DFT results

V36C23Cl (space group Pmm2), no spin by r²SCAN => ΔEf -0.56 eV per atom